DFT results

Q: What does optB88-vdW//r2SCAN+rVV10 give for tetrakis(dimethylamido)hafnium adsorbed on a full inhibitor layer of hexanethiol (bound by HexSH + OH* → C6H13S* + H2O; 4.2 per nm²) on OH-terminated amorphous HfO₂ (6.7 OH nm⁻²) (A = 1.19 nm² per cell) (remark: not checked against measurements; one patch of a glass that a learned potential made)?
A: The molecular E_ads, negative for exothermic adsorption is -1.02 eV.

Task: estimate the r2SCAN result for a Ga atom (bonded to 4 O at 1.83 to 1.88 Å) in In-Ga-Zn oxide (amorphous, 2:2:1 metal atomic ratio) (non-defective cell, melt-quench realization 5) (remark: such values missed their lab check; a learned potential made the glass).
Answer: quadrupole interaction constant C_Q of the ⁷¹Ga nucleus 19.4 MHz and ηQ 0.38

Q: What does PBE0-D3(BJ) give for the gas-phase reaction SnCl4(py) → SnCl4 + pyridine (py: pyridine)?
A: The Sn-N internuclear distance to the outgoing ligand in the undissociated reactant is 2.362 Å, the cumulative Wiberg-Mayer bond order of the leaving ligand to the remaining fragment is 0.34, the relaxed force constant of the breaking bond is 63 N/m, the q_Bader(leaving ligand) in the reactant is 0.14 e and the De to unrelaxed fragments is 128 kJ/mol.

Task: estimate the transition-state theory on HSE06-D3(BJ)//r2SCAN+rVV10 result for the reaction O-H* + SiH3(nBu) → O-SiH2(nBu)* + H2 (SiH3(nBu) = butylsilane) on OH-terminated amorphous SiO₂ (4.1 OH nm⁻²) (lateral cell area 1.45 nm², under 10 Pa of gas) (remark: not checked against measurements; one patch of a glass that a learned potential made; the slab has a lower form).
Answer: log10[k_des(product) (s⁻¹)] at 250 °C 12.2

Q: What does optB88-vdW//rev-vdW-DF2 give for the F-transfer step from adsorbed PF₂O to the Rh(111) surface, PF₂O* → PFO* + F* (remark: not checked against measurements)?
A: The reaction energy for separately adsorbed reactants and products is 0.59 eV.

Task: estimate the rev-vdW-DF2 result for the reaction Pt(CH3)3Cp(g) + SiH4(g) → PtSi(s) + CpH(g) + 3/2 C2H4(g) + 3 H2(g) (remark: this method missed its lab check, putting depositions too far uphill).
Answer: ZPE-uncorrected reaction energy (electronic energies only) -1.31 eV, free energy of reaction, ΔGr, at 200 °C and a partial pressure of 1 bar for each gas -3.64 eV, free energy of reaction, ΔGr, at 300 °C and a partial pressure of 1 bar for each gas -4.05 eV and free energy of reaction, ΔGr, at 400 °C and a partial pressure of 1 bar for each gas -4.47 eV

Q: What does ωB97M-V without VV10//ωB97X-D3(BJ) give for gaseous WO2Br2 (name: dibromodioxotungsten) (remark: not checked against measurements)?
A: The orientationally averaged static electronic polarizability is 12.7 Å^3.

Q: What does LAK on r2SCAN geometries give for an O atom (bonded to 4 In; 3.37 Å from the defect) at an O vacancy (charge 0; the missing O was bonded to 2 In and 1 Zn; nearest metals In at 1.7 Å, In at 1.9 Å, Zn at 2.1 Å, In at 3.4 Å and In at 3.5 Å) in In-Ga-Zn oxide (amorphous, 10:1:1 metal atomic ratio) (remark: such values missed their lab check; a learned potential made the glass; it may ionize in a larger cell)?
A: The ¹⁷O quadrupolar coupling constant C_Q is 1.95 MHz.

Task: estimate the r2SCAN result for a Zn atom (bonded to 4 O; to 5 O without the defect; 2.69 Å from the defect) at interstitial H (charge -1; as a hydroxyl; nearest metals Zn at 2.2 Å, Zn at 2.3 Å, In at 2.5 Å, In at 2.6 Å and In at 2.6 Å) in non-crystalline In-Zn oxide of metal composition In:Zn = 1:3 (remark: not checked against measurements; a learned potential made the glass; it may ionize in a larger cell; metals trap two of the electrons, and in HSE06 such forms are almost never as stable as charge +1; includes a lasting rearrangement of the glass; without the cell's charged background, about 0.2 eV higher per unit of positive charge; with the core hole its sign may differ).
Answer: initial-state Zn 1s core-level shift (CLS) from the mean Zn binding energy in the defect-free film 0.29 eV and initial-state Zn 1s core-level binding energy shift relative to the same atom in the defect-free structure -0.04 eV

Q: What does rev-vdW-DF2 give for SiHCl2 adsorbed on Si-terminated Mo3Si(110)?
A: The nearest surface Mo distance from adsorbate Si is 2.49 Å, the nearest-neighbor distance from adsorbate Si to surface Si is 2.75 Å, the nearest surface Mo distance from adsorbate H is 1.85 Å, the r(Cl–Si) within the adsorbate is 2.12 Å and the r(Si–H) within the adsorbate is 1.69 Å.

Q: What does ωB97M-V//ωB97X-D3(BJ) give for the gas-phase dissociative electron attachment e⁻ + BMe3(OH2) → BMe2(OH2) + CH3⁻ (remark: not checked against measurements)?
A: The minimum energy thermochemically required for the reaction at 0 K is 4.30 eV.

Q: What does HSE06 give for a vacancy of N in BN (F-43m) (charge 0, spin 1/2, about D2d symmetry, nucleus: B with 3 N at 1.53 to 1.60 Å, with the most spin, mean of 4 alike)?
A: The site spin magnetisation (Voronoi-cell integration) is 0.189 electrons, the s contribution to the site's PAW-sphere spin magnetisation is 0.025 electrons and the p-projected spin magnetization within the atom's PAW sphere is 0.091 electrons.

Q: What does HSE06 on r2SCAN+rVV10 geometries give for Al₀.₈₃Sc₀.₁₇N:Ga (8.33 cat%), layered hexagonal structure with the layers fixed flat (relaxed lattice parameters and positions (zero stress), one Al₃₆Sc₈Ga₄N₄₈ SQS, no configurational averaging) (remark: not checked against measurements)?
A: The valence band offset relative to the wurtzite phase (anion-aligned) is 1.27 eV and the CBM relative to wurtzite CBM (aligned at the anions) is -0.30 eV.

Q: What does r2SCAN ΔSCF on r2SCAN+rVV10 geometries give for hydroxylated tetragonal SrTiO3(001), SrO-ended, with 3.3 OH that bridge two Sr and 3.3 lattice OH per nm² (remark: its lab check passed, but had no case like this; the real surface's full reconstruction is left out; the surface is metastable, as it has a lower form)?
A: The BE(O 1s) relative to E_vac for interior atoms ~5 Å beneath the surface (single-line experimental calibration) is 532.48 eV.

Q: What does RPBE give for a regular Si-Si bond near the interface of SiO2 on Si(001) (0.2 Å into the amorphous SiO2 from interface 2, total charge 0, reaction: Si-Si + H2 → Si-H + H-Si) (remark: one path at one site in one model; not checked against measurements)?
A: The initial-state energy on the reaction path, measured from the bare neutral site and isolated H₂ is 0.68 eV and the energy change from the isolated neutral site and gaseous H₂ to the final state is 1.04 eV.

Q: What does RPBE//r2SCAN+rVV10 give for the etch step (*Ge)2(*GeH)SiH + H2O(g) → (*Ge)(*GeH)SiH(OH) + *GeH (H2O breaking the Si-Ge back bond) on dimerized Si₀.₅Ge₀.₅(100)-(2×1) with all dimer atoms singly capped by hydrogen (at the silicon atom that originally has one 1.49 Å Si-H bond and 2.38, 2.39 and 2.45 Å Si-Ge bonds, losing the 2.39 Å bond, 1.22 nm² per cell) (remark: not checked against measurements; one random arrangement of the alloy)?
A: The E_ads = E(surface + reactant) − E(surface) − E(reactant) is 0.12 eV, the E(product) − E(separated reactants) is 0.37 eV and the ΔEr for the best of the sites examined (separated reactants to product) is 0.32 eV.